Simulation summary

aqueous cleavage of the Ge-O bond of GeH(GeH3)2-OH (a cluster model of germanium) by F⁻, 3 further explicit waters, etchant at 1 mol/L, associative path / ωB97M-V/SMD//B3LYP-D4 (remark: this method missed its lab check; no saddle was found, so a constrained structure stands in for it) / free energy of the Ge–F bond-forming transition state TS1 relative to the isolated reactants at 25 °C 64.2 kJ mol⁻¹ / Gibbs energy ΔG of the Ge–O bond-breaking transition state TS3 at 25 °C referenced to infinitely separated reactants 86.2 kJ mol⁻¹